According to PBE+D3(BJ), ordered WS1.25Se0.75 (space group Pm, monoclinic) (Pm order with 35% unlike pairs) has a volume of 18.3 Å^3/atom.

At the DFT-PBEsol level, PtCoGeSi (space group Pmc21) shows a volume of 13.7 Å^3/atom.

At the r2SCAN+rVV10+SOC level, Nb4V2C3N3 (space group P3m1, trigonal) (+2% biaxial strain in the (11-20) plane) shows a density of states N(E) averaged over approximately E_F ± 0.4 eV of 0.507 states/eV per atom.

According to DFT-PBE, rutile VO2 has a ΔE_f of -2.29 eV/atom. Experimentally, VO2 (P42/mnm) has a formation enthalpy of -713 kJ/mol (tetragonal).